Simulation summary

Crystal  Symmetry  Functional  Shear modulus [GPa]  E [GPa]
platinum lead silicide Pt6Pb2Si  P-62m  r2SCAN meta-GGA  17  48